Simulation summary

At the r²SCAN+rVV10 level, ZrVSbO7 (space group P2/c) shows an E$_f$ of -2.55 eV/atom.
At the r²SCAN level, triclinic NaOsSb$_2$ (space group #2) (treated as non-magnetic) shows an E$_f$ of -0.15 eV/atom.
At the r²SCAN level, In4C4PH12ClF12 (space group Cm) shows an E$_f$ of -1.45 eV/atom.
According to r²SCAN, monoclinic SrScCoRuAg (space group #11) has an E$_f$ of -0.24 eV/atom.
At the r²SCAN level, tetragonal Sr$_3$Fe$_2$Sc$_2$As$_2$O$_5$ (space group #139) shows an E$_f$ of -2.50 eV/atom.
At the r²SCAN level, triclinic LiMnMoO$_4$F (space group #2) shows an E$_f$ of -2.36 eV/atom.
According to HSE, Ru2Ge3 (space group Pbcn) has an E$_f$ of -0.50 eV/atom.
At the r²SCAN level, monoclinic LaTiTaN$_4$ (space group #14) shows an E$_f$ of -1.54 eV/atom.